{"formula": "MnCl2·2H2O", "sg": "C2/m, No. 12", "xc": "r2SCAN+U+rVV10 shifted to the HSE06 gap", "energy at which direct absorption first reaches 1 per micrometre [eV]": 5.80, "theoretical optical absorption onset relative to E_g [eV]": 0.43, "energy at which direct absorption first reaches 10 per micrometre [eV]": 5.97, "direct-transition absorption coefficient α(589 nm) [per μm]": 0.00, "ideal PCE at 0.5 μm absorber thickness (direct transitions only) [%]": 0.0}
{"formula": "CuGa2(SeO3)4", "sg": "P21/c, No. 14", "xc": "r2SCAN+rVV10", "bulk modulus divided by modulus of rigidity": 1.55, "speed of longitudinal sound waves [km s⁻¹]": 3.48, "transverse speed of sound [km s⁻¹]": 2.05, "average sound speed v_avg [km s⁻¹]": 2.27, "θ_D [K]": 284, "minimum lattice contribution to the thermal conductivity [W/(m K)]": 0.74}
{"formula": "CdH2SeBr2", "sg": "Cmc21", "xc": "r2SCAN+rVV10", "average electron effective mass [m_e]": 0.35}
{"formula": "KLi2BO3", "sg": "Pnma, No. 62", "xc": "r2SCAN", "mean Bader effective charge Q_B of K [e]": 0.85, "mean Bader effective charge Q_B of Li [e]": 0.89, "mean Bader effective charge Q_B of B [e]": 2.38, "mean Bader effective charge Q_B of O [e]": -1.67}